α-cristobalite SiO₂(101) surface with 4.9 single silanols/nm², etch step (*O)3Si(CH3) + OH(g) → (*O)3Si(CH2•) + H2O(g) (OH• taking H), cell area 1.63 nm²; r²SCAN+rVV10 (remark: this method missed its lab check on barriers; a barrierless path may exist; semilocal DFT tends to lower or remove radicals' barriers); activation barrier (from the adsorbed state): 0.01 eV; transition-state energy (relative to the separated reactants): -0.56 eV; reverse barrier (from the adsorbed products): 0.81 eV; overall barrier (largest rise from any state to a later one, desorption included): 0.67 eV